Task: estimate the r2SCAN+rVV10 result for a substrate-free Hf0.5Zr0.5O2 film with a thickness of 8 cation layers, cut parallel to the (011) plane of the polar Pca21 crystal (spontaneous polarization along c, Hf and Zr on alternating atomic planes, positive surface decorated with Cl⁻ and negative surface with H⁺, each at 1 per 37 Å²) (remark: not checked against measurements).
Answer: spacing between cation layers 7 and 8 (counted from the polarization's positive face) 1.610 Å

Q: What does r2SCAN+rVV10 give for a substrate-free ZrO2 film with a thickness of 16 cation layers, cut parallel to the (101) plane of the polar Pca21 crystal (uncapped clean surfaces, c-axis polar, sides named for the polarization inherited from the bulk on cutting) (remark: not checked against measurements; the film left that phase as it relaxed, and what it became depends on the search)?
A: The spacing between cation layers 7 and 8 (counted from the polarization's positive face) is 1.815 Å, the spacing between cation layers 8 and 9 (counted from the polarization's positive face) is 1.815 Å, the spacing between cation layers 9 and 10 (counted from the polarization's positive face) is 1.815 Å, the spacing between cation layers 10 and 11 (counted from the polarization's positive face) is 1.816 Å, the spacing between cation layers 11 and 12 (counted from the polarization's positive face) is 1.809 Å and the spacing between cation layers 12 and 13 (counted from the polarization's positive face) is 1.838 Å.

Q: What does r2SCAN+rVV10 give for an unsupported (-101) nanosheet comprising 8 cationic layers of m-HfO2 (P21/c) (NH3 adsorbed on both faces, 3 per 35 Å² on each) (remark: not checked against measurements; some molecules are loosely bound and turn easily; sensitive to the arrangement of H)?
A: The spacing between cation layers 7 and 8 (counted from the face with the higher vacuum level) is 1.922 Å.